La₂PdNiCu (010) (space group P2₁/m), 14.5 Å film | HSEsol | calculated E_gap: 0.00 eV
Pb4Sn2Te3Se3 (space group C2/m) | HSE12 | calculated E_gap: 0.58 eV
Sr₂CoCuP₂ (112̄0) (space group P6̄m2), 5.9 Å film | r²SCAN | total magnetic moment per atom: 0.33 μB/atom
YRh₄B₄ (space group P4₂/nmc) | HSE06 | density of states within about 0.4 eV of the Fermi energy: 0.316 states/eV per atom
CrPd₂Au₆ (010) (space group C2/m), 4.0 Å film | WC (remark: not the ground state) | total magnetic moment per atom: 0.50 μB/atom
YRu₄P₁₂ (space group Im3̄), antimony replacing phosphorus, 1 in 24 | HSE06 (remark: doubtful: the average over energy may be far from the value at the Fermi level itself, and can even change the other way) | density of states within about 0.4 eV of the Fermi energy: 0.102 states/eV per atom
LaYInGa (space group P4mm), (110) surface, 10.4 Å film | r²SCAN | workfunction: 3.19 eV
HfTiFeIr (110) (space group F4̄3m), 4.4 Å film | r²SCAN (remark: doubtful) | workfunction: 4.14 eV
zincblende indium nitride, nickel replacing indium, 6.25% Ni | BEEF-vdW | net spin magnetization integrated over the cell: 2.926 Bohr magnetons | maximum spin magnetic moment on a single atom: 1.585 Bohr magnetons
SiO₂ (silica) (space group C2/m), arsenic replacing oxygen (site 8 of 8), 1 in 24 | r²SCAN+D3(BJ) | net spin magnetization integrated over the cell: 1 Bohr magnetons | maximum spin magnetic moment on a single atom: 0.412 Bohr magnetons
Ag₃Cu₄ (space group Fmmm) | GGA-PBEsol | calculated E_gap: 0.00 eV
Y4Hf3 (space group I4/mmm) | HSE06 | volume per atom: 28.4 A^3/atom